When a Zn atom (bonded to 4 O; to 5 O without the defect; 2.72 Å from the defect) at an O vacancy with one H 3.5 Å away (charge -1; as H on metal; the missing O was bonded to 1 In and 3 Zn; the metals nearest to the vacant site are In at 1.6 Å, Zn at 1.9 Å, Zn at 2.6 Å, Zn at 2.6 Å and Zn at 3.0 Å) in amorphous In-Zn-O with In:Zn = 1:5 is calculated with HSE06 on r2SCAN geometries (remark: such values missed their lab check; a learned potential made the glass; metals trap two of the electrons, and in HSE06 such forms are almost never as stable as charge +1; includes a lasting rearrangement of the glass), the zinc-67 quadrupolar coupling C_Q is -21.8 MHz.

When a Zn atom (bonded to 4 O; 3.93 Å from the defect) at an O vacancy holding one H (charge -1; as H on metal; the missing O was bonded to 2 In and 1 Ga; nearest metals Ga at 1.6 Å, In at 1.7 Å, In at 2.4 Å, Zn at 3.3 Å and Zn at 3.7 Å) in amorphous 5:1:6 indium-gallium-zinc oxide is calculated with HSE06 on r2SCAN geometries (remark: such values missed their lab check; a learned potential made the glass; it may ionize in a larger cell; metals trap two of the electrons, and in HSE06 such forms are almost never as stable as charge +1), the zinc-67 quadrupolar coupling C_Q is 26.4 MHz.